First-principles data

DFT-r2SCAN gives Ca₈C (Fm-3m, no. 225) a largest atomic moment of 0.09 μB, a magnetisation of 0.05 T and a size of the spin polarisation at Fermi level of 9 %. DFT-r2SCAN gives Mn₁₃Fe₂ (P-42₁m, no. 113) a largest atomic moment of 3.59 μB, a magnetisation of 0.01 T and a size of the spin polarisation at Fermi level of 16 %. DFT-r2SCAN predicts that CeZnGe2 (I4/mmm) has a largest atomic moment of 0.68 μB, a magnetisation of 0.00 T, a size of the spin polarisation at Fermi level of 0.00 % and a lead of parallel spins over the best other order of -14 meV per magnetic atom. DFT-r2SCAN predicts that GdWO₄Cl (C2/m, no. 12) (remark: the magnetic order is undecided) has a largest atomic moment of 6.88 μB, a magnetisation of 0.00 T and a lead of parallel spins over the best other order of 0.0 meV per magnetic atom.